When a two-dimensional crystal of ZrSe$_2$ (#186) (layer count 1) is calculated with TASK, the reciprocal of the direction-averaged inverse hole effective mass is 0.227 mₑ. We ran rVV10+U on SrCaMo2O8 (I-4) and found that its reciprocal of the direction-averaged inverse hole effective mass is 2.324 mₑ.